DFT results

a-InGaZnO$_{4}$, In atom (with a share of the trapped electrons; neighbours O at 2.14 and 2.33 Å; nearest metal Zn at 3.24 Å; 2.86 Å from the defect) at interstitial H (charge -1; as a hydroxyl; nearest metals Ga at 2.3 Å, In at 2.8 Å, In at 2.9 Å, In at 3.2 Å and In at 3.3 Å)
functional: HSE06 ΔSCF on r²SCAN geometries
remark: not checked against measurements; a learned potential made the glass; it may ionize in a larger cell; metals trap two of the electrons, and in HSE06 such forms are almost never as stable as charge +1; without the cell's charged background, about 0.2 eV higher per unit of positive charge
core-level In 3d binding-energy shift (relative to its element's mean in the defect-free film): -0.83 eV